DFT results

K2PdS2 (potassium palladium sulfide), (100)-cut slab, thickness ≈ 9 Å, Rb substituted for the outermost K / HSE12s (remark: doubtful: this k-mesh is coarse for a metal) / E_vac − E_F 2.23 eV
SnCaTeO6 (#149) / DFT (PBEsol) / atomic volume 13.4 A^3/atom
intermetallic Mn6IrCo (#187), neutral Co on the Mn site (site 2 of 2), pure-element reservoirs, 24-atom supercell / r2SCAN meta-GGA / E_form -0.20 eV
(110) intermetallic Ti2NiAu surface (#99), thickness t = 11.1 Å / HISS / density of states N(E) averaged over approximately E_F ± 0.2 eV 0.494 states/eV per atom
CsTlO2 (cesium thallium oxide) (#166) / MACE-MPA-0+D3(BJ) (machine-learned potential) / VRH shear modulus G 21.22 GPa / E_VRH 58.09 GPa / C11 116.1 GPa / C12 87.23 GPa / C13 35.92 GPa / C33 120.4 GPa
Hf5Ga2C3 (hafnium gallium carbide) (#2), neutral Hf self-interstitial, pure-element reservoirs, 30-atom supercell / PET-OMAD-S (machine-learned potential) / E_form 1.50 eV
intermetallic CaAu2Al (#62), In at the Al position, 1-in-8 replacement / r2SCAN meta-GGA / substitutional energy 0.39 eV
AlGaCu2Pd2Zr2 (#115), In at the Pd position, 12.5% In doping / r²SCAN+SOC / density of states N(E) averaged over approximately E_F ± 0.4 eV 0.296 states/eV per atom
CsCl-type RuV, Ca at the vanadium position, 25% Ca doping / r2SCAN meta-GGA / density of states N(E) averaged over approximately E_F ± 0.4 eV 0.928 states/eV per atom
Ni3Si2Ge2 (#8) / RPA@r²SCAN / formation energy referenced to the R-3m phases of Ni3Si4 and Ni3Ge4 12.49 meV per atom
K2MgSnTe4 (potassium magnesium tin telluride) (#121) / SCAN / hole effective mass (harmonic mean over directions) 0.649 m0
intermetallic Ti2Ni2Ag (#127), Zr at the Ti position, 1-in-12 replacement / PET-OMAD-S (machine-learned potential) / substitutional energy -0.02 eV
intermetallic Au2Ag (#141), neutral Ag on the Au site (next to 4 Ag and 8 Au), cell size N_atoms = 24 / N12 (remark: doubtful) / density of states N(E) averaged over approximately E_F ± 0.4 eV 0.299 states/eV per atom
Ni2B (nickel boride) (#140), Sb at the Ni position, 1-in-16 replacement / HSE12 / density of states N(E) averaged over approximately E_F ± 0.4 eV 0.236 states/eV per atom
V, (111)-cut slab, thickness ≈ 8 Å, Ta substituted for the outermost V / HISS / E_vac − E_F 3.14 eV
PdNb2Se6 (palladium niobium selenide) (#12), neutral Pd on the Se site (site 1 of 3), pure-element reservoirs, 45-atom supercell / TM (remark: doubtful: it includes the strain energy of another functional's geometry) / E_form 2.31 eV
TiS2 (titanium sulfide) (#12), 2D form, 2-layer slab / DFT-LDA / E_vac − E_F 6.03 eV
SnCu4SiTe6 (#8) / r2SCAN meta-GGA / ρ 5.902 g/cm^3 / average distance from each atom to its closest neighbor 2.569 angstrom / unit-cell parameter a 7.363 angstrom / lattice constant b 12.76 angstrom / unit-cell edge length c 7.365 angstrom / β (conventional cell) 108.4 degrees
CaMg3Cu3 (P63/m), (0001) surface, 8.4 Å film / HSE03 (remark: doubtful) / density of states N(E) averaged over approximately E_F ± 0.2 eV 0.368 states/eV per atom
TlInF3 (C2/m), (110) surface, 8.4 Å film / r2SCAN meta-GGA / ionization potential (IP) 6.21 eV
intermetallic Cu2Al3 (#164), Hf at the Al position (11-fold site), 1-in-27 replacement / r²SCAN+SOC / density of states N(E) averaged over approximately E_F ± 0.4 eV 0.267 states/eV per atom
InSnI3 (indium tin iodide) (#148), (0001) facet, thickness t = 7.8 Å / HSE06 hybrid DFT / average distance from each atom to its closest neighbor 3.228 angstrom / height difference between the highest and lowest nuclei in the film 6.186 angstrom / min. internuclear distance 3.216 angstrom
(0001) Au surface (#166), thickness t = 4.8 Å / PBEsol+D3(BJ) (remark: doubtful) / E_vac − E_F 5.67 eV; vs experimental value: Au (phase not stated): work function = 5.1 eV (measured in UHV)
ZrTiAs2Te2 (Imm2), (100) surface, 3.6 Å film / r2SCAN meta-GGA / theoretical electronic band gap 0.16 eV